Ba2FeSe3 (Pnma, #62) by r2SCAN+rVV10 → mean Bader atomic volume of barium 27.3 Å3, mean Bader atomic volume of iron 14.5 Å3, mean Bader atomic volume of selenium 35.7 Å3
Sr2InSn2 (C2/m, #12) by r²SCAN → E_form -0.66 eV atom⁻¹
Ag3TeSe3Br (R3m) by HSE06 → calculated direct gap Eg^dir 1.92 eV, calculated band gap with SOC 1.62 eV, calculated smallest direct gap including spin–orbit coupling (SOC) 1.78 eV
Li(H2Se)(SeH) (C2/m, #12) by r2SCAN+rVV10 → mean Bader atomic volume of lithium 3.9 Å3, mean Bader atomic volume of hydrogen 7.8 Å3, mean Bader atomic volume of selenium 40.1 Å3